DFT results

Ga4PAsSb2 in Amm2, at 1 GPa
functional: LDA
average volume per atom: 23.9 Å3/atom

titanium manganese arsenide TiMnAs in No. 189, ++− spin pattern
functional: AM05
remark: doubtful: the average over energy may be far from the value at the Fermi level itself, and can even change the other way
density of electronic states g(E) within roughly 0.2 eV on either side of the Fermi level: 0.610 states/eV per atom

lead zirconium selenide PbZrSe3 in No. 62
functional: r²SCAN
ρ: 6.339 g/cc
avg. NN distance rNN: 2.713 angstrom
unit-cell edge length a: 9.687 angstrom
b: 3.943 angstrom
unit cell dimension c: 14.69 angstrom
mean distance between the lead site and the 8 closest atoms: 3.378 angstrom

ordered WTe1.75S0.25 in No. 6
functional: HSE06+D3(BJ)
density of electronic states g(E) within roughly 0.4 eV on either side of the Fermi level: 0.140 states/eV per atom

Ga2SSeTe in No. 8
functional: SevenNet-l3i5 (machine-learned potential)
Hill-averaged shear modulus GH: 13.50 GPa
Hill Young's modulus EH: 34.19 GPa
Poisson's ratio (Hill): 0.267
longitudinal wave speed cL in a polycrystal: 3.070 km/s
transverse acoustic velocity vT in polycrystalline form: 1.732 km/s
Debye temperature ΘD from the average sound velocity: 189.1 K

strontium yttrium sulfide SrY2S3 in No. 164, ordered P-3m1 structure with 33% unlike-atom pairs
functional: r2SCAN+rVV10
density of electronic states g(E) within roughly 0.4 eV on either side of the Fermi level: 0.323 states/eV per atom

Y6Al2CN in No. 123
functional: HSE06
density of electronic states g(E) within roughly 0.2 eV on either side of the Fermi level: 0.234 states/eV per atom

magnesium scandium nitride Mg4Sc2N in No. 139
functional: PBEsol
formation enthalpy: -0.10 eV atom⁻¹

C14H24N2NiO15P4 in C2/c, +2% biaxial strain in the (001) plane
functional: HSE06
computed bandgap: 4.03 eV

intermetallic PdNi8CuSn2 in No. 156
functional: PBEsol
formation enthalpy: -0.03 eV atom⁻¹

intermetallic Pt3Au7 in No. 38
functional: EAM (force field)
Hill-averaged shear modulus GH: 31.71 GPa
Hill Young's modulus EH: 89.88 GPa
Poisson's ratio (Hill): 0.417
longitudinal wave speed cL in a polycrystal: 3.349 km/s
transverse acoustic velocity vT in polycrystalline form: 1.262 km/s
Debye temperature ΘD from the average sound velocity: 167.8 K

RbInI4O12 in No. 5, +1% isotropic strain within the (001) plane
functional: GLLB-SC
average electron effective mass: 2.08 m0

aluminum gallium tin sulfide AlGa3Sn4S4 in No. 6
functional: r2SCAN+rVV10
average volume per atom: 24.3 Å3/atom

cesium nickel fluoride Cs2NiF4 in No. 139
functional: OFR2
computed bandgap: 2.18 eV

Sb4MnSe8 in No. 166
functional: PBEsol+SOC
computed bandgap: 0.00 eV

yttrium tungsten oxide YWO4 in No. 65
functional: TASK
density of electronic states g(E) within roughly 0.2 eV on either side of the Fermi level: 0.394 states/eV per atom

strontium nickel phosphide SrNiP6 in No. 12
functional: PET-OMat-S (machine-learned potential)
remark: without LO-TO splitting
highest Γ-point phonon frequency: 454 cm⁻¹

CH7N7O4 in No. 7, under an applied pressure of 4 GPa
functional: LAK
computed bandgap: 2.05 eV

titanium vanadium platinum sulfide TiVPtS6 in No. 8, -1% isotropic strain within the (010) plane
functional: r2SCAN+D3(BJ)
highest spin moment of any atom: 1.188 μB
elastic strain energy: 1.390 meV per atom
mean in-plane normal stress in the tension-positive convention: -1.069 GPa

Nb5Pb in Cmmm
functional: HSE06
formation enthalpy: -0.01 eV atom⁻¹

TiTaRu3Al3 in Pmm2
functional: HSE06
density of electronic states g(E) within roughly 0.2 eV on either side of the Fermi level: 0.364 states/eV per atom

thallium niobium fluoride TlNbF8 in No. 38
functional: DSH
computed bandgap: 5.78 eV

strontium iron tungsten oxide Sr2FeWO6 in No. 225, in the ferromagnetic phase
functional: r²SCAN
computed bandgap: 0.00 eV

intermetallic Ni2CuTi5 in No. 44
functional: PBEsol
density of electronic states g(E) within roughly 0.2 eV on either side of the Fermi level: 1.447 states/eV per atom
Hill-averaged shear modulus GH: 27.76 GPa
Hill Young's modulus EH: 78.30 GPa
Poisson's ratio (Hill): 0.410
longitudinal wave speed cL in a polycrystal: 5.393 km/s
transverse acoustic velocity vT in polycrystalline form: 2.104 km/s